First-principles data

r2SCAN gives KBe4SbO7 in No. 186 a heat of formation of -2.54 eV per atom.
r2SCAN predicts that KHfIO6 in No. 149 has a heat of formation of -1.76 eV per atom.
r2SCAN+U predicts that MnFeCrO4 in No. 74 has a heat of formation of -2.05 eV per atom.
r2SCAN+rVV10 gives Bi2Sn2Se2S3 in No. 62 (no spin) a heat of formation of -0.45 eV per atom.
HSEsol gives CsTlSn2Se6 in No. 1 a heat of formation of -0.58 eV per atom.
r2SCAN+U+rVV10 predicts that Rb2LuMnO4 in No. 2 has a heat of formation of -2.41 eV per atom.
r2SCAN+rVV10 predicts that CuHgSbTeSe2 in No. 36 has a heat of formation of -0.13 eV per atom.
r2SCAN gives UCm2O5 in No. 166 a heat of formation of -3.55 eV per atom.
r2SCAN gives CrCoBe4 in No. 216 a heat of formation of -0.20 eV per atom.
r2SCAN predicts that Th2Co9Ni8 in No. 166 has a heat of formation of -0.12 eV per atom.
r2SCAN+rVV10 gives KAg2AsSe4 in No. 121 a heat of formation of -0.40 eV per atom.
r2SCAN gives ScRuZn in No. 63 a heat of formation of -0.43 eV per atom.
PBEsol gives Cu3NiS4 in No. 121 a heat of formation of -0.27 eV per atom.
r2SCAN gives Li2Ca5B2N6 in No. 5 a heat of formation of -1.13 eV per atom.
r2SCAN+U predicts that GdAlWO6 in Pna21 has a heat of formation of -3.08 eV per atom.
r2SCAN gives LiCeMgHg in No. 216 a heat of formation of -0.32 eV per atom.
r2SCAN gives LiPrPtSn in No. 58 a heat of formation of -0.82 eV per atom.
r2SCAN+U+rVV10 predicts that MgMnO(BO3) in No. 14 has a heat of formation of -2.61 eV per atom.
PBE gives Cu3TiSe3I in No. 160 a heat of formation of -0.56 eV per atom.
r2SCAN predicts that KNiO2 in No. 92 has a heat of formation of -1.26 eV per atom.
r2SCAN gives Hf3CO4 in R-3m a heat of formation of -2.97 eV per atom.
HSE06 predicts that Li2AuF5 in I4/mcm has a heat of formation of -2.06 eV per atom.
PBE predicts that ottemannite (Sn2S3) in Pnma has a heat of formation of -0.41 eV per atom. As measured, it has a formation enthalpy of -263.6 kJ/mol (orthorhombic, 298 K).
r2SCAN+rVV10 gives K2MnBr6 in No. 87 a heat of formation of -1.35 eV per atom.